DFT results

Within r2SCAN, Be at the Σ3 (112)[1-10] symmetric tilt grain boundary in bcc Mo (one solute atom per 0.73 nm²) (remark: not checked against measurements) is found to have a segregation energy to the free surface, referenced to a substitutional solute in bulk Mo, most favourable site on either fracture surface (negative favours segregation) of -0.99 eV.

Ga at the coincidence boundary between Mo (001) and TiN (001) (one solute per 0.79 nm² of interface, lattice-matched at 8:9 surface cells with a 45° twist, mismatch strain of -0.7% and -0.7% taken up by TiN) was studied in r2SCAN (remark: not checked against measurements; an idealized interface, with no sites tried inside the TiN), where its ΔE_seg^s, bulk Mo substitutional site → TiN fracture surface (negative if segregation is favored) equals 0.91 eV.